With DFT-r2SCAN, we obtain for an O atom (bonded to 2 In and 2 Ga; 3.72 Å from the defect) at interstitial H (charge -1; as a hydroxyl; nearest metals Ga at 2.5 Å, Zn at 2.6 Å, Zn at 2.7 Å, In at 2.7 Å and Zn at 2.8 Å) in amorphous InGaZnO<sub>4</sub> generated with a cooling rate of 270 K/ps (remark: not checked against measurements; a learned potential made the glass; it may ionize in a larger cell; metals trap two of the electrons, and in HSE06 such forms are almost never as stable as charge +1; includes a lasting rearrangement of the glass; without the cell's charged background, about 0.2 eV higher per unit of positive charge; with the core hole its sign may differ) an initial-state chemical shift of the O 1s binding energy from its mean in the defect-free film of 0.52 eV and a change in the atom's initial-state O 1s binding energy on introducing the defect of -0.04 eV.